pristine Ru(0001), C atom (bonded to H, O and 2 C) of intact adsorbed AlMe2(OiPr), coverage 0.99 per nm² by PBEsol ΔSCF on r2SCAN+rVV10 geometries (remark: its lab check passed, but had no case like this; at best metastable, as a reacted form is lower) => core-level C 1s binding energy (from the Fermi level, calibrated to one measured line) 286.06 eV
α-cristobalite SiO2(101) with 4.9 single silanols per nm², C atom (in C7H12HfN; bonded to H, 2 C and Hf; one of 5 alike) of the adsorbed product of the step O-Hf(C5H5)(NMe2)2* + H2 → O-HfH(C5H5)(NMe2)* + HNMe2 (earlier: HfCp(NMe2)3 binds at O-H and loses NMe2 as HNMe2), coverage 0.61 per nm² by HSE06 ΔSCF on r2SCAN+rVV10 geometries (remark: its lab check passed, but had no case like this; the product may have lower forms) => core-level C 1s binding energy (from the vacuum level of the adsorbate-free surface, calibrated to one measured line) 290.41 eV
bare (100)-oriented silicon surface with asymmetric dimers in a primitive (2×2) pattern, C atom (bonded to 3 H and N; one of 10 alike) of intact adsorbed Ta(NMe2)5, coverage 0.85 per nm² by PBEsol ΔSCF on r2SCAN+rVV10 geometries (remark: its lab check passed, but had no case like this; partly dissociated, with a bond stretched by over 18%; at best metastable, as a reacted form is lower) => core-level C 1s binding energy (from the vacuum level of the adsorbate-free surface, calibrated to one measured line) 291.65 eV
HfO<sub>2</sub>(-111) (monoclinic, hydroxylated, 2.3 terminal OH nm⁻² + 2.3 bridging OH nm⁻²), C atom (in C13H17HfO; bonded to 3 H and C; one of 2 alike) of the adsorbed product of the step O-H* + Hf(MeCp)2Me(OMe) → O-Hf(MeCp)2(OMe)* + CH4, coverage 0.76 per nm² by HSE06 ΔSCF on r2SCAN+rVV10 geometries (remark: its lab check passed, but had no case like this; the product may have lower forms) => core-level C 1s binding energy (from the vacuum level of the adsorbate-free surface, calibrated to one measured line) 290.30 eV
Mo(110), with half a layer of O in threefold hollows (2×1), C atom (bonded to 3 H and C) of intact adsorbed EtSH, coverage 0.89 per nm² by r2SCAN ΔSCF on r2SCAN+rVV10 geometries (remark: its lab check passed, but had no case like this; at best metastable, as a reacted form is lower; the hole is probably overscreened in this small cell) => core-level C 1s binding energy (from the Fermi level, calibrated to one measured line) 285.40 eV